First-principles data

Task: estimate the LAK + Landauer transport result for P at the Σ3 STGB (boundary plane (111), tilt axis [1-10]) in bcc Mo (interstitial, 1.45 solute atoms/nm²) (remark: the same calculation in r2SCAN missed its lab check on pure metals' clean boundaries; may not be converged).
Answer: additional specific resistance due to the solute 0.057 fΩ m², AR 0.864 fΩ m², mean electron reflection probability 50.1 % and area-normalised Landauer conductance, G/A 0.5794 ×10¹⁵ S/m²

Q: What does ωB97M-V//ωB97X-D3(BJ) give for gaseous AlMe2(SiH3) (name: dimethyl(silyl)aluminium)?
A: The energy change of the cation on relaxation from the neutral geometry is -0.81 eV.

Q: What does r2SCAN+rVV10 give for the etch step (*N)SiF3 + HF(g) + NH3(g) → *NH + NH3(g) + SiF4(g) (HF breaking the last Si-N back bond, with NH3 as the proton's relay; once the site has reacted with 2 HF; the site also has a dative bond) on β-Si3N4(0001) with 6.0 NH2 and 6.0 NH per nm² (1.50 nm² cell) (remark: this method missed its lab check on barriers; the reference surface relaxed to a lower form)?
A: The activation barrier relative to the adsorbed state is 0.83 eV, the transition state energy with respect to the separated reactants is -0.53 eV, the backward barrier from the adsorbed product state is 1.46 eV and the Ea,overall (largest rise from any state to a later one, incl. desorption) is 1.41 eV.

Q: What does B2GP-PLYP-D3(BJ)//ωB97X-D3(BJ) give for the loss of NCO from Ga(NCO)2 to give Ga(NCO) in the gas phase (remark: not checked against measurements)?
A: The D_0 is 2.18 eV.

Task: estimate the DFT-r2SCAN result for an In atom (bonded to 5 O; 2.59 Å from the defect) at interstitial H (charge -1; as a hydroxyl; nearest metals In at 2.6 Å, Ga at 2.6 Å, Ga at 3.1 Å, In at 3.3 Å and Ga at 3.4 Å) in low-density a-InGaZnO4 model with ρ = 5.53 g·cm⁻³ (remark: such values missed their lab check, which had only other elements; a learned potential made the glass; metals trap two of the electrons, and in HSE06 such forms are almost never as stable as charge +1).
Answer: ¹¹⁵In quadrupolar coupling constant C_Q -274 MHz and quadrupolar asymmetry parameter ηQ 0.54

Q: What does ωB97M-V//ωB97X-D3(BJ) give for the gas-phase dissociation In(acac)3 → In(acac)2 + acac (acac: acetylacetonato) (remark: not checked against measurements)?
A: The D_0 is 3.86 eV.

Q: What does r2SCAN+rVV10 give for a free-standing (111) film of 5 cation layers cut from polar orthorhombic (Pca21) HfO2 (polar axis c, with 1 × (O replaced by N on the positive face and H⁺ added on the negative face) per 45 Å² cell) (remark: not checked against measurements)?
A: The d_avg(OH–cation) for 2-fold coordination at the negative polar surface is 2.19 Å and the average QTAIM charge of OH with 2 cation neighbors at the surface with negative polarization charge is -0.70 e.

Q: What does DFT-HSE06 give for Cu on Zn's site next to a vacancy of Zn in wurtzite ZnO (P63mc) (charge -2, spin 1/2, about Cs symmetry, nucleus: O with 4 Zn at 1.96 to 1.99 Å, 4.87 Å from the atom with the most spin, mean of 2 alike)?
A: The smallest-magnitude principal value of the ¹⁷O hyperfine tensor is -0.77 MHz, the ¹⁷O A-tensor eigenvalue of intermediate magnitude is -0.79 MHz, the ¹⁷O A-tensor eigenvalue of largest magnitude is -1.91 MHz and the A_iso^core(¹⁷O) is 0.20 MHz.

Task: estimate the r2SCAN+rVV10 result for P42/nmc-phase Hf0.5Zr0.5O2 whose cation sites are 6.25% Sc and whose O sites are 1.56% vacant, the vacancies compensating the dopant (in-plane lattice fixed to the polar phase's (111) plane at -1% biaxial strain, most stable orientation of this phase, one Hf15Zr15Sc2O63 special quasirandom structure).
Answer: average Born effective charge of Sc 3.94 e, average Born effective charge of Hf 5.27 e, average Born effective charge of Zr 5.38 e and average Born effective charge of O -2.66 e

Q: What does RPBE ΔSCF on r2SCAN+rVV10 geometries give for a Cl atom (bonded to Mo, and to Ru of the surface) of intact adsorbed MoOCl4 on (2×2)-O/Ru(0001) (0.25 ML, hcp hollow) (adsorption density 0.99 nm⁻²) (remark: not checked against measurements; at best metastable, as a reacted form is lower)?
A: The ΔEB(Cl 2p3/2) relative to Mo-bonded Cl in MoOCl4 gas with the surface's pre-adsorption work function added is -2.69 eV.

Task: estimate the PBEsol on HSE06 geometries result for a Ni dopant on a Si site in 4H-carborundum (4H polytype, charge -1, spin 3/2, on the hexagonal site of Si, about C3v symmetry, nucleus: C with 3 Si at 1.84 to 1.85 Å and 1 Ni at 1.99 Å, 1.99 Å from the atom with the most spin).
Answer: isotropic HFCC for ¹³C 14.6 MHz, ¹³C anisotropic hyperfine parameter b (A∥ = a + 2b) 5.59 MHz and Voronoi spin population of the atom 0.215 electrons

Q: What does ωB97M-V//r2SCAN+rVV10 give for the reaction O-H* + Ru(tmm)(CO)3 → O-Ru(CO)3(tmm·H)* (Ru(tmm)(CO)3 = tricarbonyl(trimethylenemethane)ruthenium) at a full inhibitor layer of (dimethylamino)trimethylsilane (bound by SiMe3(NMe2) + H* → SiC3H9* + C2H7N; 2.7 per nm²) on native oxide of tungsten, modeled as amorphous WO3 with 4.1 OH per nm² (1.46 nm² surface unit cell) (remark: not checked against measurements; a higher saddle may lie on the way; one patch of a glass that a learned potential made)?
A: The ETS relative to the separated reactants is 2.28 eV, the activation energy from the adsorbed state is 2.79 eV and the increase in TS energy caused by the inhibitor, relative to the uninhibited surface, each at its best site is 2.10 eV.

Task: estimate the binary-encounter-Bethe (BEB) theory on Hartree-Fock orbitals with an ωB97M-V threshold result for gaseous Rh(allyl)(CO)3 (name: (allyl)tricarbonylrhodium) (remark: not checked against measurements; Hartree-Fock's electronic state may differ from DFT's).
Answer: Maxwellian-averaged ionization rate coefficient at an electron temperature of 2 eV 6e-16 m³/s, Maxwellian-averaged ionization rate coefficient at an electron temperature of 3 eV 4e-15 m³/s, Maxwellian-averaged ionization rate coefficient at an electron temperature of 5 eV 2.3e-14 m³/s and Maxwellian-averaged ionization rate coefficient at an electron temperature of 10 eV 1.2e-13 m³/s

Task: estimate the rev-vdW-DF2 result for HCl adsorbed on Si-terminated IrSi(011) (axes b < a < c) (remark: this method missed its lab check on binding energies).
Answer: adsorption free energy in the harmonic approximation at 200 °C and 10 Pa 0.63 eV, adsorption free energy in the harmonic approximation at 300 °C and 10 Pa 0.83 eV and adsorption free energy in the harmonic approximation at 400 °C and 10 Pa 1.03 eV

Q: What does HSE06-D3(BJ) on r2SCAN+rVV10 geometries give for an antiparallel bilayer of H-WTe2 on H-MoTe2 in AbA CbC stacking (stacking written from the bottom layer up, anion sites capitalized, lattice mismatch fully accommodated by strain) (remark: not checked against measurements; sensitive to the layer spacing, which this method didn't relax)?
A: The energy difference ΔE with respect to the AbA BaB stacking order is 72.77 meV per unit cell.

Task: estimate the DFT-PBEsol result for the band of the O-H stretch of weakly hydrogen-bonded OH bonded to two Al (2 modes per cell) at the reacting site after the step O-H* + SiCl4 → O-SiCl3* + HCl on hydroxylated α-Al2O3(0001), with 15.3 bridging OH per nm² (1.4 nm² cell) (remark: such values missed their lab check in r2SCAN+rVV10; the product may have lower forms).
Answer: harmonic vibrational frequency (intensity-weighted average) 3650 cm^-1